1. Ir3NiY2 (R-3m, #166): r2SCAN formation energy per atom -0.79 eV atom⁻¹
2. Sn4Sb3 (R-3m, #166): r²SCAN+rVV10 K_0 48 GPa
3. Bi2Ga2Cs (I4/mmm, #139): r²SCAN+rVV10 average partial charge on cesium by Bader partitioning 0.73 e, average partial charge on gallium by Bader partitioning 0.17 e, average partial charge on bismuth by Bader partitioning -0.54 e
4. Pd4WV (P4/mmm, #123): r2SCAN mean atomic volume 14.8 Å^3/atom